## cubic InAc3N (space group Pm-3m, no. 221)
r2SCAN results
density: 8.74 g/cm³
energy above competing phases: -81 meV/atom
cohesive energy: 4.40 eV/atom
states at Fermi level: 0.39 per eV per atom

## tetragonal thallium bismuth telluride (space group I41/amd, no. 141)
r²SCAN+rVV10 results
net moment: 0.0 μB/atom

## orthorhombic BaKP (space group Pnma, no. 62)
r²SCAN+rVV10 results
energy of formation: -0.9 eV/atom

## KAcS2 (space group R-3m)
Pollmann-Büttner model on r²SCAN+rVV10, with the ions' screening results
binding energy of the direct exciton with the ions' screening: 0.2092 eV
radius of the direct exciton with the ions' screening: 4.8 Å